Within rev-vdW-DF2//r²SCAN+rVV10, the reaction SiCl4 → SiCl3* + Cl* (dissociative adsorption) on bare Si(100), with buckled dimers (p(2×2)) (A_cell = 1.18 nm²) (remark: not checked against measurements) is found to have an adsorption energy prior to reaction (negative values indicate binding) of -0.48 eV, an energy of reaction from isolated reactants to product of -2.21 eV and a reaction energy (from the separated reactants to the product, at the best site found) of -2.50 eV.